{"formula": "tetragonal NaThPd₆", "sg": "No. 123", "xc": "DFT (r2SCAN)", "magnetic moment [μB/atom]": 0.00}
{"formula": "trigonal V₆MoTc₂", "sg": "No. 164", "xc": "DFT (r2SCAN)", "magnetic moment [μB/atom]": 0.00}
{"formula": "PrLuO₃ perovskite", "xc": "r2SCAN+rVV10", "remark": "4f moments left out", "magnetic moment [μB/atom]": 0.00}
{"formula": "cubic Ge₁₂Si₁₁", "sg": "No. 223", "xc": "r2SCAN+rVV10", "magnetic moment [μB/atom]": 0.00}
{"formula": "triclinic Bi₃₀MoSbSe₄₀S₈", "sg": "No. 1", "xc": "r2SCAN+rVV10", "remark": "the magnetic order is undecided", "magnetic moment [μB/atom]": 0.04}
{"formula": "orthorhombic CsZr₁₄S₁₂", "sg": "No. 65", "xc": "DFT (r2SCAN)", "magnetic moment [μB/atom]": 0.00}
{"formula": "HfGeO4", "sg": "I41/a", "xc": "r2SCAN+rVV10", "magnetic moment [μB/atom]": 0.00}
{"formula": "triclinic Tl₂Ba₅Mn₅(SO₄)₁₂", "sg": "No. 1", "xc": "r2SCAN+U", "remark": "the magnetic order is undecided", "magnetic moment [μB/atom]": 0.07}